First-principles data

When an O atom (bonded to 1 In, 1 Ga and 3 Zn; 3.32 Å from the defect) at an O vacancy holding one H (charge -1; as H on metal; the missing O was bonded to 1 Ga and 3 Zn; nearest metals Zn at 1.8 Å, Zn at 1.9 Å, Zn at 2.0 Å, Ga at 3.0 Å and In at 3.3 Å) in non-crystalline InGaZnO4 is calculated with HSE06 on r2SCAN geometries (remark: such values missed their lab check; a learned potential made the glass; it may ionize in a larger cell; metals trap two of the electrons, and in HSE06 such forms are almost never as stable as charge +1), the nuclear quadrupole coupling constant C_Q of ¹⁷O is 2.83 MHz.